AlMgRh2 (110) surface [P4/mmm], d_slab = 10.6 Å; PET-OMAD-S (machine-learned potential); surface energy γ: 2.0 J/m2
In3Ga2P2Sb3 [R3m], (11-20) surface, 4.3 Å film; DFT (LDA) (remark: doubtful: it includes the strain energy of another functional's geometry); surface energy γ: 0.5 J/m2
Ge2MoSi2W (110) surface [P4/mmm], d_slab = 4.6 Å; HSE12s+SOC (remark: doubtful: it includes the strain energy of another functional's geometry); surface energy γ: 2.3 J/m2
hafnium germanate (001) surface [P21212], d_slab = 11.0 Å; hybrid DFT (HSE06) (remark: doubtful: the cell's symmetry or starting geometry may have kept it from a lower structure); surface energy γ: 2.9 J/m2
O3ScV (11-20) surface [R-3], d_slab = 10.3 Å; DFT (PBEsol); surface energy γ: 1.4 J/m2
NbCo [Pnma], (001) surface, 10.0 Å film; GAM (remark: doubtful: it includes the strain energy of another functional's geometry); surface energy γ: 2.7 J/m2
BBaF5 (100) surface [Pmn21], d_slab = 12.4 Å; DFT (PBEsol); surface energy γ: 0.3 J/m2
N2SbU2 (101) surface [I4/mmm], d_slab = 7.3 Å; PET-OMat-S (machine-learned potential); surface energy γ: 1.1 J/m2
C2TaW (11-20) surface [P-6m2], d_slab = 5.9 Å; hybrid DFT (HSE06) (remark: doubtful: it includes the strain energy of another functional's geometry); surface energy γ: 3.4 J/m2
MoNb2 (100) surface [I4/mmm], d_slab = 8.0 Å; WC (remark: doubtful: it includes the strain energy of another functional's geometry); surface energy γ: 3.0 J/m2
hexagonal chromium heminitride (10-10) surface, d_slab = 12.3 Å; DFT (r2SCAN); surface energy γ: 2.6 J/m2
GePtSr (001) surface [P213], d_slab = 6.6 Å; MS1 (remark: doubtful: it includes the strain energy of another functional's geometry); surface energy γ: 1.1 J/m2
AsAuC2Ta4 (11-20) surface [P-6m2], d_slab = 8.1 Å; hybrid DFT (HSE06) (remark: doubtful: it includes the strain energy of another functional's geometry); surface energy γ: 2.6 J/m2
NiPt2Zn (100) surface [I4/mmm], d_slab = 3.9 Å; hybrid DFT (HSE06) (remark: doubtful: it includes the strain energy of another functional's geometry); surface energy γ: 1.9 J/m2
HfTiMo2N4 [C2/m], (010) surface, 4.3 Å film; DFT (PBEsol); surface energy γ: 2.7 J/m2
Ca2Cu3O5 (100) surface [Cmmm], d_slab = 3.8 Å; SevenNet-l3i5 (machine-learned potential); surface energy γ: 1.0 J/m2
zirconium titanate (100) surface [P-421m], d_slab = 11.8 Å; DFT (LDA) (remark: doubtful: it includes the strain energy of another functional's geometry); surface energy γ: 1.2 J/m2
CuNiZr2 (010) surface [P21/m], d_slab = 4.1 Å; PET-OMat-S (machine-learned potential); surface energy γ: 1.7 J/m2
Hf2NiZnN [P4/nmm], (100) surface, 6.8 Å film; DFT (r2SCAN); surface energy γ: 1.9 J/m2
Sr2PtZn [P21/m], (100) surface, 5.8 Å film; r²SCAN+SOC; surface energy γ: 0.6 J/m2
Co3Ni (11-20) surface [R-3m], d_slab = 3.7 Å; SevenNet-l3i5 (machine-learned potential); surface energy γ: 2.5 J/m2
ReGaSi [P4/nmm], (110) surface, 9.0 Å film; WC (remark: doubtful: it includes the strain energy of another functional's geometry); surface energy γ: 2.2 J/m2
Rh2NiIn3 [P-3m1], (10-10) surface, 3.9 Å film; DFT (PBEsol); surface energy γ: 1.4 J/m2
NaCl-type indium monoarsenide (110) surface, d_slab = 16.0 Å; DFT (LDA) (remark: doubtful: it includes the strain energy of another functional's geometry); surface energy γ: 0.7 J/m2 [observed: InAs (F-43m): surface energy 0.43 J/m² (single crystal, (110) face, indentation)]